[PET-OMat-S (machine-learned potential)] Pb2CdSnS4 (R-3m): arithmetic mean of the Voigt and Reuss shear moduli = 20.73 GPa, Young's modulus (Voigt–Reuss–Hill average) = 55.36 GPa, elastic tensor component C11 = 77.17 GPa, elastic tensor component C12 = 43.02 GPa, elastic tensor component C13 = 45.33 GPa, elastic tensor component C33 = 83.99 GPa
[PET-OMAD-S (machine-learned potential)] Mg4GeSn (R-3m): arithmetic mean of the Voigt and Reuss shear moduli = 28.51 GPa, Young's modulus (Voigt–Reuss–Hill average) = 70.68 GPa, elastic tensor component C11 = 80.85 GPa, elastic tensor component C12 = 29.18 GPa, elastic tensor component C13 = 24.89 GPa, elastic tensor component C33 = 87.84 GPa
[MACE-MPA-0 (machine-learned potential)] Mn5Rh (P-62m): arithmetic mean of the Voigt and Reuss shear moduli = 72.06 GPa, Young's modulus (Voigt–Reuss–Hill average) = 181.8 GPa, elastic tensor component C11 = 264.4 GPa, elastic tensor component C12 = 102.3 GPa, elastic tensor component C13 = 37.86 GPa, elastic tensor component C33 = 263.4 GPa
[PBEsol] Li2SnGeS4 (Cm): arithmetic mean of the Voigt and Reuss shear moduli = 17.00 GPa, Young's modulus (Voigt–Reuss–Hill average) = 42.86 GPa, ν_H = 0.261, longitudinal wave velocity of the polycrystalline aggregate = 3.936 km/s, transverse sound velocity v_t of the polycrystalline aggregate = 2.239 km/s, Debye characteristic temperature from elastic data = 271.1 K
[PBEsol] CdAs2 (I4122): arithmetic mean of the Voigt and Reuss shear moduli = 20.26 GPa, Young's modulus (Voigt–Reuss–Hill average) = 52.90 GPa, elastic tensor component C11 = 51.03 GPa, elastic tensor component C12 = 38.88 GPa, elastic tensor component C13 = 36.97 GPa, elastic tensor component C33 = 91.67 GPa
[PBEsol] SrCaNI (P-3m1): arithmetic mean of the Voigt and Reuss shear moduli = 31.13 GPa, Young's modulus (Voigt–Reuss–Hill average) = 77.61 GPa, elastic tensor component C11 = 100.0 GPa, elastic tensor component C12 = 34.48 GPa, elastic tensor component C13 = 24.82 GPa
[MACE-MPA-0 (machine-learned potential)] MgB2SiO6 (R-3): arithmetic mean of the Voigt and Reuss shear moduli = 106.2 GPa, Young's modulus (Voigt–Reuss–Hill average) = 263.2 GPa, elastic tensor component C11 = 444.8 GPa, elastic tensor component C12 = 112.3 GPa, elastic tensor component C13 = 56.07 GPa, elastic tensor component C33 = 252.1 GPa
[PET-OMAD-S (machine-learned potential)] MgRhAgGa (F-43m): arithmetic mean of the Voigt and Reuss shear moduli = 22.37 GPa, Young's modulus (Voigt–Reuss–Hill average) = 63.25 GPa, elastic tensor component C11 = 124.2 GPa, elastic tensor component C12 = 120.8 GPa, elastic tensor component C44 = 66.52 GPa, ν_H = 0.413
[MACE-MPA-0 (machine-learned potential)] BaBe2P2 (I4/mmm): arithmetic mean of the Voigt and Reuss shear moduli = 37.28 GPa, Young's modulus (Voigt–Reuss–Hill average) = 94.65 GPa, elastic tensor component C11 = 152.1 GPa, elastic tensor component C12 = 17.20 GPa, elastic tensor component C13 = 42.28 GPa, elastic tensor component C33 = 109.3 GPa
[SevenNet-l3i5 (machine-learned potential)] Ru4Zn2SnGe (P4/mmm): arithmetic mean of the Voigt and Reuss shear moduli = 39.23 GPa, Young's modulus (Voigt–Reuss–Hill average) = 110.2 GPa, elastic tensor component C11 = 249.2 GPa, elastic tensor component C12 = 151.7 GPa, elastic tensor component C13 = 171.4 GPa, elastic tensor component C33 = 239.1 GPa
[PBEsol] Si5Sn (P3m1): arithmetic mean of the Voigt and Reuss shear moduli = 44.49 GPa, Young's modulus (Voigt–Reuss–Hill average) = 112.3 GPa, elastic tensor component C11 = 138.2 GPa, elastic tensor component C12 = 53.14 GPa, elastic tensor component C13 = 40.69 GPa, elastic tensor component C33 = 164.8 GPa
[PET-MAD-S 1.6 (machine-learned potential)] Sc2ZrRu3Si3 (Amm2): arithmetic mean of the Voigt and Reuss shear moduli = 96.81 GPa, Young's modulus (Voigt–Reuss–Hill average) = 241.1 GPa, ν_H = 0.245, longitudinal wave velocity of the polycrystalline aggregate = 6.519 km/s, transverse sound velocity v_t of the polycrystalline aggregate = 3.788 km/s, Debye characteristic temperature from elastic data = 501.4 K
[PET-OMat-S (machine-learned potential)] Pt4Mg3In5 (P-43m): arithmetic mean of the Voigt and Reuss shear moduli = 13.70 GPa, Young's modulus (Voigt–Reuss–Hill average) = 38.93 GPa, Γ-point frequency of the computational cell's topmost phonon branch = 217.6 cm^-1, mixing enthalpy with respect to Fm-3m PtIn2 and Fm-3m PtMg2 = -28.94 meV atom⁻¹, ν_H = 0.421, longitudinal wave velocity of the polycrystalline aggregate = 3.335 km/s
[MACE-MPA-0 (machine-learned potential)] LaAl2Sb (P4/mmm): arithmetic mean of the Voigt and Reuss shear moduli = 20.49 GPa, Young's modulus (Voigt–Reuss–Hill average) = 55.22 GPa, elastic tensor component C11 = 88.08 GPa, elastic tensor component C12 = 57.23 GPa, elastic tensor component C13 = 50.36 GPa, elastic tensor component C33 = 63.79 GPa
[MACE-MPA-0 (machine-learned potential)] La2AgAuO6 (Pm): arithmetic mean of the Voigt and Reuss shear moduli = 41.65 GPa, Young's modulus (Voigt–Reuss–Hill average) = 110.0 GPa, Γ-point frequency of the computational cell's topmost phonon branch = 598.0 cm^-1, ν_H = 0.321, longitudinal wave velocity of the polycrystalline aggregate = 4.646 km/s, transverse sound velocity v_t of the polycrystalline aggregate = 2.388 km/s
[PBEsol] Ca2GaSbO6 (C2/m): arithmetic mean of the Voigt and Reuss shear moduli = 72.78 GPa, Young's modulus (Voigt–Reuss–Hill average) = 190.2 GPa, ν_H = 0.307, longitudinal wave velocity of the polycrystalline aggregate = 7.022 km/s, transverse sound velocity v_t of the polycrystalline aggregate = 3.707 km/s
[r2SCAN] Ga2Te3 (Cc): arithmetic mean of the Voigt and Reuss shear moduli = 18.28 GPa, Young's modulus (Voigt–Reuss–Hill average) = 44.57 GPa, ν_H = 0.219, longitudinal wave velocity of the polycrystalline aggregate = 3.073 km/s, transverse sound velocity v_t of the polycrystalline aggregate = 1.844 km/s
[PET-MAD-S 1.6 (machine-learned potential)] Tl2LiIrCl6 (I4/m): arithmetic mean of the Voigt and Reuss shear moduli = 9.70 GPa, Young's modulus (Voigt–Reuss–Hill average) = 26.14 GPa, elastic tensor component C11 = 48.39 GPa, elastic tensor component C12 = 14.54 GPa, elastic tensor component C13 = 24.52 GPa, elastic tensor component C33 = 32.82 GPa
[PET-OMAD-S (machine-learned potential)] Sc4Pt4BiSb3 (P-43m): arithmetic mean of the Voigt and Reuss shear moduli = 52.86 GPa, Young's modulus (Voigt–Reuss–Hill average) = 137.2 GPa, Γ-point frequency of the computational cell's topmost phonon branch = 247.2 cm^-1, mixing enthalpy with respect to F-43m ScPtSb and F-43m ScPtBi = 1.190 meV atom⁻¹, ν_H = 0.298, longitudinal wave velocity of the polycrystalline aggregate = 4.288 km/s
[SevenNet-l3i5+D3(BJ) (machine-learned potential)] Lu3BiO4Br4 (I4mm): arithmetic mean of the Voigt and Reuss shear moduli = 22.30 GPa, Young's modulus (Voigt–Reuss–Hill average) = 56.22 GPa, Γ-point frequency of the computational cell's topmost phonon branch = 607.7 cm^-1, mixing enthalpy with respect to P4/nmm LuOBr and P4/nmm BiOBr = 13.20 meV atom⁻¹, ν_H = 0.260
[PBEsol] BaBe2N2 (I4/mcm): arithmetic mean of the Voigt and Reuss shear moduli = 62.43 GPa, Young's modulus (Voigt–Reuss–Hill average) = 156.3 GPa, elastic tensor component C11 = 234.1 GPa, elastic tensor component C12 = 140.0 GPa, elastic tensor component C13 = 33.67 GPa
[PET-MAD-S 1.6 (machine-learned potential)] Fr2LuAgI6 (Fm-3m): arithmetic mean of the Voigt and Reuss shear moduli = 8.15 GPa, Young's modulus (Voigt–Reuss–Hill average) = 21.20 GPa, elastic tensor component C11 = 29.69 GPa, elastic tensor component C12 = 11.75 GPa, elastic tensor component C44 = 7.64 GPa, Γ-point frequency of the computational cell's topmost phonon branch = 129.1 cm^-1
[MACE-MPA-0 (machine-learned potential)] Sb2ScAlO6 (R3m): arithmetic mean of the Voigt and Reuss shear moduli = 37.12 GPa, Young's modulus (Voigt–Reuss–Hill average) = 98.24 GPa, elastic tensor component C11 = 197.9 GPa, elastic tensor component C12 = 96.27 GPa, elastic tensor component C13 = 30.03 GPa, elastic tensor component C33 = 152.1 GPa
[PBEsol] Sc5InYN7 (R3m): arithmetic mean of the Voigt and Reuss shear moduli = 138.0 GPa, Young's modulus (Voigt–Reuss–Hill average) = 336.6 GPa, elastic tensor component C11 = 398.3 GPa, elastic tensor component C12 = 106.5 GPa, elastic tensor component C13 = 98.60 GPa